First-principles data

Task: estimate the GGA-PBE result for KRu$_2$Si$_2$ (space group I4/mmm).
Answer: theoretical E$_{gap}$ 0.00 eV

Task: estimate the r²SCAN result for BCl$_2$KO$_3$Zn$_2$ (space group R32).
Answer: magnetic moment per atom 0.00 Bohr magnetons per atom

Task: estimate the r²SCAN+U+rVV10 result for delafossite CuFeO$_2$.
Answer: density 5.56 g cm⁻³ and energy relative to competing phases 21 meV atom⁻¹
Measurements on CuFeO2 (R-3m) find a density of 5.41 g/cm³ (delafossite, natural mineral).

Task: estimate the r²SCAN+rVV10 result for arsenopyrite-type FeSSb.
Answer: E$_f$ -0.29 eV per atom

Q: What does GGA-PBE give for B$_3$BeFO$_5$ (space group P1)?
A: The E$_f$ is -2.51 eV per atom.

Q: What does r²SCAN+U give for Li2ZnF4 (space group Cmmm) (no spin)?
A: The density is 3.56 g cm⁻³.

Task: estimate the HSE result for AsBiNa$_6$ (space group P$\bar{6}$m2).
Answer: magnetic moment per atom 0.00 Bohr magnetons per atom

Q: What does GGA-PBE give for cubic In$_2$S$_4$Zn?
A: The E$_f$ is -0.62 eV per atom.